Calculated properties

optB88-vdW//rev-vdW-DF2 gives loss of one H atom from adsorbed CH3CH to the surface, forming CH3C* and H*, on Al-terminated Al3Ti(110) (remark: the same calculation in rev-vdW-DF2 missed its lab check) a barrier height from the adsorbed reactant to the transition state of 0.52 eV.
PBEsol ΔSCF on r2SCAN+rVV10 geometries gives a Mo atom (in Cl3Mo; bonded to 3 Cl, and to 4 W of the surface) of the adsorbed product of the step MoCl4* → MoCl3* + Cl* (earlier: MoCl5 dissociates at its bond to Cl) on bare W(110) (coverage 0.88 per nm²) (remark: its lab check passed, but had no case like this; its calibration, in a metal, may not carry over; the product may have lower forms; less sure for a transition metal in a compound) a Mo 3d5/2 BE (vs. EF, one-point calibration to experiment) of 227.58 eV.
RPBE//rev-vdW-DF2 gives Al(CH3)F2 on the Al/Ni-terminated (110) surface of NiAl (remark: the same calculation in rev-vdW-DF2 missed its lab check on binding energies) a harmonic ΔG_ads at 200 °C, 10 Pa of 0.35 eV, a harmonic ΔG_ads at 300 °C, 10 Pa of 0.62 eV and a harmonic ΔG_ads at 400 °C, 10 Pa of 0.88 eV.
ωB97M-V/C-PCM//B3LYP-D4 gives the aqueous etch step in which HF breaks the Si-N bond of Si(OH)2-NH in silicon nitride modeled as the ring cluster Si(OH)2NH(SiH2NH)3 (associative pathway, 3 additional explicit waters, etchant concentration 1 mol/L) (remark: this method missed its lab check) a ΔG(separated reactants → reactant complex) at 25 °C of 30.2 kJ mol⁻¹, a first transition-state free energy referenced to the reactants at infinite separation (silicon–fluorine bond formation, 25 °C) of 52.2 kJ mol⁻¹, a Gibbs free energy of the first intermediate (adduct) relative to the separated reactants at 25 °C of 4.9 kJ mol⁻¹, a Gibbs free energy of the second intermediate (adduct) relative to the separated reactants at 25 °C of 5.5 kJ mol⁻¹, a G(TS2) − G(separated reactants) for the Si–N bond-breaking step at 25 °C of 11.5 kJ mol⁻¹ and a G_rel of the product complex (25 °C, reference: infinitely separated reactants) of -30.3 kJ mol⁻¹.